At the DFT-HSE06 level, BaIn₄P₂ (space group C2/m, #12) (remark: doubtful: it includes the strain energy of another functional's geometry) shows a formation enthalpy of -0.29 eV/atom.
At the DFT-PBEsol level, MnZrO₃ (space group R3c, #161) ((0001)-plane biaxial strain: +0.75%) shows a maximum spin magnetic moment on a single atom of 4.299 μB, an energy difference ΔE with respect to the unstrained lattice of 1.031 meV per atom and a mean biaxial stress (tension positive) of 2.053 GPa.
At the vdW-DF2 level, 1T-TiTe₂ (space group P3̄m1, #164) shows a mean density of states in a window of roughly ±0.2 eV centred on EF of 0.559 states/eV per atom and a ⟨vF⟩ of 2.478 10⁵ m/s.
According to PET-OMat-S (machine-learned potential), Nb₄Co₃PtSi₈ (space group I4̄2m, #121) has a Hill shear modulus of 99.88 GPa, a polycrystalline Young's modulus (Hill) of 249.0 GPa, an elastic stiffness c11 of 330.6 GPa, an elastic stiffness c12 of 80.43 GPa, an elastic stiffness c13 of 98.97 GPa and an elastic stiffness c33 of 259.9 GPa.
According to DFT-HSE06, Ba3CaTe2Se2 (space group Cmmm) has a lattice parameter a of 9.534 Å, a cell length b of 13.25 Å, a unit-cell edge length c of 4.775 Å, a crystallographic density Dx of 4.764 g cm⁻³ and a ⟨dNN⟩ of 3.274 Å.
According to DFT-r2SCAN, Y6Ir3CoNi2Zn3 (space group Imm2) (-2.25% uniaxial strain along [001]) has a mean atomic volume of 19.0 Å³/atom.
At the vdW-DF-cx level, HfNbSe2Te2 (space group C2/m) shows a calculated bandgap energy of 0.00 eV.
According to PET-MAD-S 1.6+D3(BJ) (machine-learned potential), C₆H₂B₂F₂Se₄ (space group P1̄, #2) has a mean atomic volume of 16.2 Å³/atom.